Within MACE-MPA-0 (machine-learned potential), tetragonal AuCd₄ [No. 139] (remark: without LO-TO splitting) is found to have a top optical phonon of 140 cm⁻¹. tetragonal LaPbO₂Br [No. 107] (+2% biaxial (001) strain at constant perpendicular cell length) was studied in DFT (PBEsol), where its lowest optical phonon at the zone centre (negative if imaginary) equals 52.91 cm⁻¹, its mean electronic relative permittivity equals 5.050, its long-wavelength refractive index (mean over directions) equals 2.247 and its birefringence (extraordinary less ordinary index) equals -0.127. tetragonal LaCr₂Si₂C [No. 123] was studied in SevenNet-0 (machine-learned potential) (remark: without LO-TO splitting), where its top optical phonon equals 382 cm⁻¹. Within r2SCAN+rVV10, cubic TiPdNiGa [No. 216] is found to have a volume of 13.6 Å³ per atom. monoclinic CaAs₂O₆ [No. 12] was studied in DFT (r2SCAN), where its energy of formation equals -1.76 eV per atom. Within hybrid DFT (HSE06), orthorhombic MgIn₂Ru₃Ir₃Sn₃ [No. 44] is found to have a calculated band gap of 0.00 eV. Within hybrid DFT (HSE06), orthorhombic Mg₄NiRh [No. 65] (-3% isotropic strain within the (010) plane) is found to have a density of states within about 0.2 eV of the Fermi level of 0.230 states/eV per atom, an energy relative to the unstrained cell of 13.34 meV/atom and a mean in-plane stress, positive in tension of -4.567 GPa. trigonal Ga₂AlP₂As [No. 156] was studied in GFN1-xTB (tight binding), where its elastic constant C44 equals 29.68 GPa, its Poisson's ratio (Hill average) equals 0.269, its Vickers hardness (empirical estimate) equals 5.090 GPa, its longitudinal speed of sound in a polycrystal equals 5.329 km/s, its transverse speed of sound in a polycrystal equals 2.995 km/s and its elastic Debye temperature equals 352.3 K. Within rigid-ion Morse (force field), lithium niobate-type zinc metagermanate (shear strain of +3.6% between the [11̄00] and [112̄0] directions) is found to have an energy relative to the unstrained cell of 5.037 meV/atom and a shear stress of 4.722 GPa. Within revTPSS, Ti2Rh [I4/mmm] is found to have a density of states within about 0.2 eV of the Fermi level of 0.459 states/eV per atom and a mean Fermi velocity of 4.152 10⁵ m/s. Within hybrid DFT (HSE06), cubic double perovskite PIN is found to have a calculated band gap of 3.72 eV. Within hybrid DFT (HSE06), orthorhombic ordered Si₀.₅Ge₀.₁₂₅Sn₀.₃₇₅ [No. 25] (pressure: 2 GPa) is found to have a lowest optical phonon at the zone centre (negative if imaginary) of 67.36 cm⁻¹. Within hybrid DFT (HSE06), Ta9Sn2Pb [C2/m] (-3.6% biaxial strain in the (100) plane) is found to have a lowest optical phonon at the zone centre (negative if imaginary) of 59.48 cm⁻¹. Within PET-OMAD-S+D3(BJ) (machine-learned potential), monoclinic Ga₂Se₂S [No. 8] (-1.5% isotropic strain within the (100) plane) is found to have a lowest optical phonon at the zone centre (negative if imaginary) of 41.80 cm⁻¹. Within SCAN+rVV10, ScAuO2 [R-3m] (+3% biaxial strain in the (0001) plane) is found to have an energy relative to the unstrained cell of 14.96 meV/atom and a mean in-plane stress, positive in tension of 6.061 GPa. Within DFT (PBEsol), TiGa [Cmcm] is found to have a density of states within about 0.2 eV of the Fermi level of 0.737 states/eV per atom, a mean Fermi velocity of 3.792 10⁵ m/s and an energy relative to the P4/mmm structure of 37.87 meV/atom. rhombohedral CaY₂TiO₆ [No. 146] was studied in MACE-MPA-0 (machine-learned potential), where its bulk modulus equals 123 GPa. rhombohedral ordered In₀.₆₂₅Ga₀.₃₇₅Sb [No. 160] was studied in DFT (r2SCAN) (remark: without LO-TO splitting), where its top optical phonon equals 210 cm⁻¹. Within HLE16, rhombohedral CaCdO₂ [No. 166] is found to have a mean electron mass of 0.41 electron masses. Within DFT (PBEsol), TaNbGe [Fmmm] (remark: without LO-TO splitting) is found to have a top optical phonon of 306 cm⁻¹. Within PET-OMat-S (machine-learned potential), trigonal Ni₂CuMg₃ [No. 164] is found to have an elastic constant C44 of 27.19 GPa, a Poisson's ratio (Hill average) of 0.340, a longitudinal speed of sound in a polycrystal of 5.051 km/s, a transverse speed of sound in a polycrystal of 2.486 km/s and an elastic Debye temperature of 340.9 K. Y2ScInN4 [P4/mmm] (-1% biaxial strain in the (001) plane) was studied in DFT (r2SCAN) (remark: without LO-TO splitting), where its top optical phonon equals 496 cm⁻¹. rhombohedral AlSe (aluminium monoselenide) [No. 160] was studied in r2SCAN+D3(BJ), where its density equals 3.539 g/cm³, its mean distance to the nearest neighbour equals 2.442 Å, its lattice constant a equals 3.740 Å, its lattice constant c equals 24.63 Å and its mean distance from the Al site to its 4 nearest neighbours equals 2.474 Å. orthorhombic La₄O₄TeS [No. 65] was studied in LDA (VWN), where its hole mass (harmonic mean over directions) equals 0.667 m_e.